Computed values

Task: estimate the DFT-PBEsol result for neutral antisite manganese on the arsenic sublattice (MnAs) in tetragonal AsCsMn [P4/nmm] (supercell size: 24 atoms).
Answer: spin polarisation near the Fermi level 2.89 %, cell spin magnetic moment 5.274 μ_B and largest local magnetic moment (spin contribution) 3.468 μ_B

Q: What does r2SCAN+rVV10 give for an iron-on-cobalt substitution (FeCo) in cubic CoNiSnZr [F-43m] (1 out of 8)?
A: The spin polarisation near the Fermi level is -52.70 %, the cell spin magnetic moment is 14.5 μ_B and the largest local magnetic moment (spin contribution) is 1.986 μ_B.

Q: What does GAM give for a gold-on-vanadium substitution (Au$_{\mathrm{V}}$) in cubic Mg$_{2}$O$_{4}$V [Fd-3m] (1 out of 4) (remark: doubtful)?
A: The spin polarisation near the Fermi level is 50.22 % and the cell spin magnetic moment is 1.091 μ_B.

Task: estimate the DFT-PBEsol result for a neutral Co-on-Y antisite in Y2Co3Ge [R-3m] (24-atom cell).
Answer: spin polarisation near the Fermi level -8.72 %, cell spin magnetic moment 1.524 μ_B and largest local magnetic moment (spin contribution) 1.195 μ_B

Task: estimate the HSE12 result for a neutral native antimony interstitial (Sb$_{\mathrm{i}}$) in hexagonal CuEuSb [P6$_{3}$/mmc] (supercell size: 24 atoms).
Answer: spin polarisation near the Fermi level 19.44 %, cell spin magnetic moment 55.56 μ_B and largest local magnetic moment (spin contribution) 6.961 μ_B

Task: estimate the DFT (LDA) result for the (110) surface plane of cubic MnNiSn [F-43m] (thickness t = 4.1 Å) (remark: doubtful).
Answer: spin polarisation near the Fermi level -42.79 %

Task: estimate the r2SCAN+rVV10 result for the (100) surface plane of tetragonal Hg$_{5}$Mn$_{2}$ [P4/mbm] (thickness t = 4.9 Å) (remark: doubtful).
Answer: spin polarisation near the Fermi level -35.68 %

Q: What does DFT-r2SCAN give for cubic Co$_{2}$ScZr [Fm-3m]?
A: The spin polarisation near the Fermi level is 46.07 %.

Q: What does DFT-r2SCAN give for trigonal Ba$_{3}$Fe$_{2}$InO$_{9}$ [P-3m1] (remark: doubtful)?
A: The spin polarisation near the Fermi level is 52.50 %.

Task: estimate the DFT-PBEsol result for the (110) surface plane of tetragonal HfMn$_{2}$Ta [P4/mmm] (thickness t = 6.5 Å).
Answer: spin polarisation near the Fermi level -43.99 %

Task: estimate the rVV10 result for Ti2ZrMoSe8 [C2/m] (remark: doubtful: differences from other cells or methods may come from unequal k-meshes, smearings or other settings).
Answer: spin polarisation near the Fermi level 17.29 %

Task: estimate the DFT-r2SCAN result for rhombohedral LaNiO$_{3}$ [R-3c].
Answer: spin polarisation near the Fermi level 90.90 %

Task: estimate the optPBE-vdW result for U₂PN₂ (10-11) [P-3m1] (8.7 Å slab).
Answer: spin polarisation near the Fermi level 64.95 % and largest local magnetic moment (spin contribution) 1.720 μ_B

Task: estimate the DFT-HSE06 result for a (110) film of Sc2RuSn (about 9 Å thick (on the ordered crystal's own axes), with Fe for the outermost Ru).
Answer: spin polarisation near the Fermi level -7.42 % and largest local magnetic moment (spin contribution) 2.805 μ_B

Q: What does DFT-HSE06 give for V substituting for Ta (site 2 of 2) in Ta2NbWS8 [P3m1] (1 in 6)?
A: The spin polarisation near the Fermi level is -25.84 %, the cell spin magnetic moment is 3.282 μ_B and the largest local magnetic moment (spin contribution) is 1.760 μ_B.

Task: estimate the GAM result for a neutral cobalt vacancy (VCo) in tetragonal Co$_{2}$MnSi [P4/mmm] (supercell size: 32 atoms) (remark: doubtful: the average over energy may be far from the value at the Fermi level itself, and can even change the other way).
Answer: spin polarisation near the Fermi level 21.93 %